a mean-field microkinetic model on RPBE//rev-vdW-DF2 (worse than guessing on published processes) gives Mo growth on Mo(321) by thermal ALD, half-cycle A: MoO2I2, half-cycle B: Al(CH3)3 (doses: 10 Pa for 2 s then 100 Pa for 10 s, with 5 s purges) (remark: this model missed its lab check; every site acts as a step edge in the model; saturation is unsure, as dense layers rebuild the surface; no growth of Mo, with solid Al2O3 favoured; that may be false, as this functional puts deposition too far uphill) a net per-cycle Mo growth at 300 °C of 0.00 atoms/nm² and a net per-cycle Mo growth at 400 °C of 0.00 atoms/nm².

a mean-field microkinetic model on optB88-vdW//rev-vdW-DF2 (worse than guessing on published processes) gives MoBr4/SiCl4/H2 thermal ALD of Mo3Si (dosed in that order) on Si-terminated Mo3Si(110) (doses: 10 Pa for 2 s then 100 Pa for 10 s then 100 Pa for 10 s, with 5 s purges) (remark: this model missed its lab check; growth from the precursor alone may be false; self-limited growth, off the film's composition) a net per-cycle Mo growth at 200 °C of 0.55 atoms/nm², a net per-cycle Si growth at 200 °C of 0.035 atoms/nm², a net per-cycle Mo growth at 400 °C of 3.2 atoms/nm² and a net per-cycle Si growth at 400 °C of 0.34 atoms/nm².